- GaN:Si (P63mc, [Si] = 2.7×10²¹ cm⁻³, 6.25% of Ga sites), neutral dopants arranged periodically, fixed undoped r2SCAN cell, without spin-orbit interaction: HSE06 on r2SCAN geometries (remark: not checked against measurements) band velocity relative to the undoped band's (corrected for the array's band folding, at the Fermi surface) 1.01, spectral weight kept by the unfolded band (at the Fermi surface) 91 %, share of the band on Si (at the Fermi surface) 2.8 %, share of the band on the replaced atom before doping (at the Fermi surface) 2.1 %
- Si (Fd-3m), (311) cleavage, cut across the 0.41 Å interlayer gap: r²SCAN largest atomic magnetic moment (at a rigid opening of 3.6 Å) 0.13 μB, largest atomic magnetic moment (rigidly separated, far apart) 0.16 μB
- one sodium atom on an unsupported, defect-free monolayer of GaSe, transition state for permeation through the layer: r2SCAN+rVV10 deformation energy of the sheet 3.18 eV
- water molecule taken up intact or as two OH groups by an amorphous oxide of indium, gallium and zinc in the atomic ratio 2:1:2, at a site beside a void where it rests at charge 0 as two hydroxyls, with O bonded to In at 2.19 Å, Zn at 2.24 Å, In at 2.28 Å, and O bonded to Zn at 2.07 Å, Zn at 2.15 Å, In at 2.23 Å: HSE (remark: a learned potential made the glass; not checked against measurements, and a related check on crystals missed; one site in one model) energy as two hydroxyls less that as the whole molecule -0.07 eV
- an O vacancy near the interface of amorphous Al2O3 on amorphous InGaZnO4, 3.2 Å into the amorphous Al2O3 from interface 1, at a site bonded to 4 Al: HSE (remark: one site in one model; one charge is only metastable; this method missed its lab check) transition level above valence band of amorphous InGaZnO4 (+1/0) 3.45 eV, transition level below conduction band of amorphous InGaZnO4 (+1/0) -0.82 eV, transition level above valence band of amorphous Al2O3 (+1/0) 3.17 eV, transition level below conduction band of amorphous Al2O3 (+1/0) 2.27 eV
- the sublimation 1/3 In3(C2H6Sb)3(Me)6(s) → InC4H12Sb(g) (C2H6Sb has SMILES [CH3][Sb-][CH3]), molecular crystal, space group P21/c, 4 formula units per primitive cell: r2SCAN+rVV10//rev-vdW-DF2 (remark: the same calculation in rev-vdW-DF2 missed its lab check on differences between like compounds) static sublimation energy (no vibrations) 144.7 kJ/mol, sublimation enthalpy at 298 K 137.6 kJ/mol
- N on O's site in amorphous In-Zn oxide (In:Zn = 1:1), at an O site originally bonded to Zn at 1.95 Å, In at 2.07 Å, Zn at 2.08 Å, In at 2.14 Å: DD-PBE0 (remark: a learned potential made the glass; not checked against measurements, and a related check on crystals missed; one site in one model) transition level below conduction band (+1/-1) 1.24 eV, transition level above valence band (+1/-1) 1.38 eV
- gaseous V(O)H3, name: trihydridooxovanadium: CCSD(T)//ωB97X-D3(BJ) (remark: not checked against measurements; spin-contaminated) vertical ionization energy 11.75 eV
- the gas-phase dissociative electron attachment e⁻ + Si(iPr)Cl3 → SiCl3⁻ + iPr: ωB97M-V//ωB97X-D3(BJ) (remark: not checked against measurements) thermochemical threshold energy at 0 K 0.77 eV
- the reaction Co(PF3)4* → Co(PF3)3* + PF3* on Si-terminated CoSi2(111): rev-vdW-DF2 (remark: this method puts whole depositions too far uphill; the surface itself rearranges) reaction energy (each species adsorbed separately) -1.87 eV
- aqueous cleavage of the Si-F bond of Si(OSiH3)(OH)2-F (a cluster model of fluorinated SiO2) by acid hydrolysis with H3O⁺, 3 additional explicit water molecules, 1 M etchant, associative mechanism: LC-ωPBE-D3(BJ)/SMD//B3LYP-D4 (remark: this method missed its lab check; probably too high, as the hydronium must stay beside the bond) Gibbs energy of the reactant complex relative to the separated reactants (25 °C) 34.6 kJ/mol, Gibbs energy of the first transition state relative to the separated reactants (Si-O forms, 25 °C) 71.3 kJ/mol, Gibbs energy of the first intermediate relative to the separated reactants (adduct, 25 °C) 62.5 kJ/mol, Gibbs energy of the second transition state relative to the separated reactants (H transfer, 25 °C) 86.2 kJ/mol, Gibbs energy of the second intermediate relative to the separated reactants (adduct, 25 °C) 80.1 kJ/mol, Gibbs energy of the third transition state relative to the separated reactants (Si-F breaks and H transfer, 25 °C) 103.2 kJ/mol
- GaN(0001), with three Cl for every four top Ga atoms, etch step *GaCl2 + HF(g) → *GaCl2-F + H (on 1 N) (HF splitting its H-F bond), 1.05 nm² cell: HSE06-D3(BJ)//r2SCAN+rVV10 (remark: not checked against measurements; a barrierless path may exist; a higher saddle may lie on the way; other bonds change too; the polar slab has an unscreened field; the product isn't quite the equation's; the saddle covers only a later part of the step; the saddle covers only part of the step) reverse barrier 0.56 eV